Computed values

PBE0-D3(BJ) on r2SCAN+rVV10 geometries predicts that one H2 molecule in amorphous Nb2O5 (at one cell's lowest site, centred 2.43 Å from the nearest atom of the undisturbed glass, closest contact H to O 2.16 Å) (remark: not checked against measurements; a learned potential made the glass) has a dissolution energy (referenced to the free gas, negative if favorable) of -0.21 eV.
r²SCAN predicts that Mg on Si's site in TiSi2 in Fddd (remark: not checked against measurements) has an E_sol(Mg), μ_Mg = E_bulk(Mg), μ_Si = E_bulk(Si) of 1.60 eV.
r²SCAN predicts that P trapped at a vacancy of Si in NiSi in Pnma (P next to 6 Ni and 2 Si, including the vacancy's formation, P taken from P2 gas, removed Si referred to the pure element) (remark: not checked against measurements) has a dissolution energy neglecting zero-point vibrations of -0.80 eV and a solution energy E_sol including zero-point energy of -0.77 eV.
r2SCAN+rVV10 on r2SCAN geometries gives an excess Al atom in non-crystalline GeO2 (charge state +2, EF at midgap, averaged over the lowest-energy site of each cell) (remark: not checked against measurements; a learned potential made the glass) a solution energy relative to bulk Al of -2.93 eV and a solution energy with a gas-phase Al atom as reference of -6.67 eV.